HfZr2N3 (P-3m1, No. 164) was studied in PET-MAD-S 1.6 (machine-learned potential), where its formation energy per atom equals -1.96 eV atom⁻¹.

Nb8CN7 (P-3m1) was studied in DFT-PBE, where its formation energy per atom equals -1.09 eV atom⁻¹.